Br6 K2 Ta1 (space group Fm3̄m, cubic) by PBEsol (remark: without LO-TO splitting) -> ω_max(Γ) 215 cm⁻¹
Cd1 Co1 La2 Mg1 (space group P4/mmm, tetragonal) by MACE-MPA-0 (machine-learned potential) -> elastic modulus C44 18.11 GPa, ν_VRH 0.307, longitudinal acoustic velocity (polycrystalline average) 3.322 km s⁻¹, shear sound speed (polycrystalline) 1.752 km s⁻¹, Debye temperature derived from elastic moduli 191.6 K
Mn1 Mo3 Se8 (space group R3̄m, rhombohedral), on the lattice of Cr3MnSe8 by rev-vdW-DF2 -> calculated VBM–CBM gap 0.00 eV
Ti5FeZn4 (space group P4/mmm), on the lattice of Zr5FeZn4 by PBEsol+DMFT -> max. long-lived d moment (PM state) 0.873 μB, largest unscreened (instantaneous) d-shell local moment 1.953 μB, quasiparticle mass renormalisation 1.616